formula; theory; remark; result
crystalline Zr3NbC4 on amorphous ZrO2 with 7 O/nm² between them; r2SCAN; a learned potential made the glass; work function of the parted electrode 5.103 eV
crystalline RuTc/a-ZrO2, interfacial oxygen 2 nm⁻²; r2SCAN; a learned potential made the glass; "work function of the parted electrode 5.109 eV; unrelaxed work of separation 1.639 J/m²"
MnNi/a-Al2O3; r2SCAN; a learned potential made the glass; "work function of the parted electrode 4.440 eV; unrelaxed work of separation 1.594 J/m²"
crystalline TaAlC2/a-HfO2, interfacial oxygen 7 nm⁻²; r2SCAN; a learned potential made the glass; work function of the parted electrode 5.498 eV